- hexagonal zirconium diboride in P6/mmm, hexagonal, O hopping between interstitial positions, O adjacent to 2 B at the highest saddle for diffusion parallel to the (001) plane: r2SCAN partial charge on oxygen from Bader analysis -1.62 e, O Bader volume 8.5 Å3
- α-alumina, F–Ga defect pair (F_O–Ga_Al), charge 0, spin 1/2, about C1 symmetry, nucleus: O with 3 Al at 1.82 to 1.92 Å and 1 Ga at 1.94 Å, 1.94 Å from the atom with the most spin: r²SCAN on HSE06 geometries (remark: this charge is never the stable one) electric quadrupole interaction constant eQV_zz/h of O-17 1.98 MHz, N↑ − N↓ in the atom's Voronoi cell 0.095 electrons
- initially bare Ag(111), after adsorbing 10.4 S per nm², removal of one surface atom as Ag(g), 0.86 nm² cell: RPBE//r²SCAN+rVV10 (remark: not checked against measurements; a rebuilt layer, which a real surface needn't reach; an upper bound) energy required for removal at the least strongly held site found, any ligands being taken from the surface 2.14 eV
- Al2O3 layer on the (001) surface of germanium, O atom (bonded to 2 Al at 1.88 to 1.93 Å and 1 Ge at 1.89 Å; 3.4 Å from the defect's centre; 1.2 Å into the amorphous Al2O3 from the interface) at a Ge dangling bond (backed by three Ge) with N in place of the Ge (charge 0; 1.1 Å into the Ge from the interface) in a stack: HSE06 ΔSCF (remark: atoms' shifts narrowly missed their lab check; one small model of the interface) O 1s binding energy shift with respect to the same atom without the defect -0.15 eV